Q: What does DFT (r2SCAN) give for the H interstitial in tungstenite (tungsten disulphide) (P6₃/mmc) (2H polytype, at the measured lattice, charge -1, Cs symmetry, local vibrational mode: the 4th highest of 4, mostly of atoms other than the defect's H, in a phonon gap) (remark: its lab check passed, but had no case like this)?
A: The harmonic wavenumber is 240 cm-1, the harmonic wavenumber (D in place of the defect's H) is 237 cm-1 and the harmonic wavenumber (³⁴S in place of ³²S at an S 1.48 Å from the defect's H) is 234 cm-1.